DFT results

Crystal	Symmetry	Case	Functional	Remark	Result
Pb2Si3Ge5	Imm2	-	HSE06	doubtful: it includes the strain energy of another functional's geometry	enthalpy of formation 0.18 eV atom⁻¹
Mg3Zn3S5Se	#8	(010) face, 17.7 Å thick	PBEsol	-	theoretical energy band gap 2.54 eV